DFT results

1. LuCsO2 [R-3m]: G0W0@r2SCAN, before the exciton computed band gap by G0W0, before the exciton 4.50 eV
2. Sc2AsS [P4/mmm]: r2SCAN shear modulus 67.4 GPa, Young's modulus 165 GPa